{"formula": "cluster of 6 indium atoms on a silanized, (101)-oriented α-cristobalite SiO2 substrate with 2.4 trimethylsilyloxy and 2.4 OH groups per square nanometre", "case": "most stable structure that is 3D or stands on the surface", "xc": "r²SCAN+rVV10", "remark": "may include a change of the surface itself", "minimum In-In interatomic distance in the cluster [Å]": 2.86, "minimum distance to surface H atoms [Å]": 2.73, "Σq_Bader over the cluster atoms [e]": 0.19, "net Hirshfeld spin moment of the cluster [μ_B]": 0.0, "cluster/support interaction energy with the isolated cluster kept at its adsorbed geometry (positive for attraction) [eV]": 0.67}
{"formula": "In_4 on clean TiC(100)", "case": "most stable of the structures adsorbed flat", "xc": "r²SCAN+rVV10", "minimum In-In interatomic distance in the cluster [Å]": 3.00, "minimum distance to surface C atoms [Å]": 2.34, "Σq_Bader over the cluster atoms [e]": 0.65, "net Hirshfeld spin moment of the cluster [μ_B]": 0.4, "cluster/support interaction energy with the isolated cluster kept at its adsorbed geometry (positive for attraction) [eV]": 5.60}